DFT results

compound & symmetry & functional & result \\
\hline
La3AuN & Pnma & DFT (r2SCAN) & mass density 8.11 g/cm^3; signed distance to the hull of all other phases (positive above) -34 meV/atom; energy of cohesion 5.03 eV atom⁻¹; density of states at the Fermi level 0.56 per eV per atom \\
TaNi13Pd2Al4 & P4/mmm & DFT (r2SCAN) & compression modulus 206 GPa \\
MnNi$_{12}$Si$_{12}$ & Pmmm, orthorhombic & DFT (r2SCAN) & largest atom-resolved magnetic moment 3.55 Bohr magnetons; saturation magnetic polarisation J$_s$ 0.00 T; unsigned degree of spin polarisation at E$_F$ 0.00 %; energetic preference for ferromagnetism over the lowest-lying alternative ordering -48 meV per magnetic atom \\
Nd$_4$As$_3$Se & I4/mmm, tetragonal & r2SCAN+rVV10 & formation energy from the elements -1.94 eV atom⁻¹ \\
AlReO$_4$ & C2/m, monoclinic & r2SCANh & calculated band gap 0.60 eV \\
Co2NS4 & Pca21 & r2SCAN+rVV10 & G-modulus 34 GPa; Young's modulus E 85 GPa \\
Sr$_3$Nb$_6$F$_{20}$ & P$\bar{3}$m1, trigonal & DFT (r2SCAN) & compression modulus 41 GPa \\
hexagonal magnesium boronitride & - & DD-RSH-CAM & calculated E$_g$^dir − E$_g$ (DD-RSH-CAM) 0.00 eV \\